SrCuW2O8 (P-1) by hybrid DFT (HSE06) => theoretical HOMO-LUMO gap 3.130 eV, maximum local spin moment 0.766 μ_B
CaIn2Ir4Sn4, (001)-oriented film, around 14 Å in thickness, indices relative to the ordered structure's axes, outermost Sn exchanged for Ge by DFT (LDA) => workfunction 5.0 eV